Within DFT (r2SCAN), LaRhAs2 (R-3m, #166) is found to have a reflectance (450 nm) of 44 %, a reflectance (550 nm) of 48 %, a reflectance (633 nm) of 51 % and a reflectance (650 nm) of 51 %.
Within DFT (r2SCAN), BaSc4O6 (Cmcm, #63) is found to have a reflectance (450 nm) of 5 %, a reflectance (550 nm) of 12 %, a reflectance (633 nm) of 26 % and a reflectance (650 nm) of 30 %.